Simulation summary

At the SCAN level, NaLiNb$_2$N$_4$ in P2/m shows an enthalpy of mixing ΔH$_{mix}$ from the R-3m end members NaNbN$_2$ and LiNbN$_2$ of 20.90 meV atom⁻¹.